DFT results

[r2SCAN+rVV10 shifted to the HSE06 gap] K2DyTmS4 (P2/m): refractive index at 589 nm (perpendicular to the ab plane) = 2.17, refractive index at 589 nm (along b) = 2.30, refractive index at 589 nm (along a) = 2.30
[r2SCAN shifted to the HSE06 gap+SOC] NaSbTe2 (R-3m): refractive index at 589 nm (across c) = 6.06, refractive index at 589 nm (along c) = 4.52
[r2SCAN shifted to the HSE06 gap+SOC] PbInBr2F (Pmmn): refractive index at 589 nm (along a) = 2.54, refractive index at 589 nm (along b) = 2.58, refractive index at 589 nm (along c) = 2.36
[r2SCAN+rVV10 shifted to the HSE06 gap] FrK2Ag3As2 (R-3m): refractive index at 589 nm (across c) = 3.60, refractive index at 589 nm (along c) = 3.34